Within harmonic transition-state theory on RPBE//rev-vdW-DF2, Ru(dmbd)(CO)3(ads) → Ru(CH3C(CH)C(CH2)CH3)(CO)3(ads) + H(ads) on Ru(10-15) bearing 5.9 CO per square nanometre (1.69 nm² cell, dmbd: 2,3-dimethylbutadiene) (remark: any barrier to entering the layer is left out; may be too fast, as any rise to the separated fragments isn't counted) is found to have a log10(reaction probability per collision from the gas) at 300 °C, site blocking by the layer ignored of -9.6. Within harmonic transition-state theory on rev-vdW-DF2, *CH3CH(CH3)OH → *CH3CH(CH2)OH + *H on PF3*-precovered Ir(111), 2.9 PF3* nm⁻² (in-plane cell area 1.03 nm²) (remark: this method missed its lab check on clean surfaces' barriers; any barrier to entering the layer is left out; may be too fast, as any rise to the separated fragments isn't counted) is found to have a log10(reaction probability per collision from the gas) at 300 °C, site blocking by the layer ignored of -2.4.